Simulation summary

PBEsol on r²SCAN geometries run on non-crystalline SiO₂ with 2.1 O–Si(CH3)3 and 2.1 OH per nm², one impact of a neutral 25 eV Ar atom, incident along the normal, aimed at a point 0.1 Å from the highest Si atom, on a line that passes 1.55 Å from H 1.8 Å above the top and 1.67 Å from H 1.9 Å above the top, slab at 0 K (remark: not checked against measurements; a longer run might end differently; one trajectory, not a mean; a learned potential made the glass) finished: reaction energy for initial slab + free projectile → relaxed slab + outgoing species at rest = 4.20 eV